1. Cd6AgTlO8 (Fm-3m): r2SCAN elastic shear modulus 39 GPa, elastic modulus 108 GPa
2. Ga5K12Ge7H41 (Pm): HSE06 computed bandgap energy 3.65 eV